Crystal, Symmetry, System, Theory, Remark, Result
Sr₂PtSn₆(0001) surface, P-3m1, 12.0 Å film, v2-sregTM, -, work function φ 4.30 eV
Ba₈AuAg₃, R-3m, "neutral V_Ba (next to 3 Ag), 24-atom cell", vdW-DF-cx, -, N(E) within ~0.4 eV of EF 1.125 states/eV per atom
ScAl₂Si₂(0001) surface, P-3m1, 6.2 Å film, HSE06, doubtful: it includes the strain energy of another functional's geometry, E_surf 1.03 J/m^2
Rb₂TiBr₄I₂(010) surface, C2/m, 7.5 Å film, r²SCAN, -, E_vac − E_CBM 4.83 eV